Simulation summary

the gas-phase ion-pair formation e⁻ + InMe(OEt) → In(OEt)⁺ + CH3⁻ + e⁻; CCSD(T)//ωB97X-D3(BJ) (remark: not checked against measurements); thermochemical threshold energy at 0 K: 8.88 eV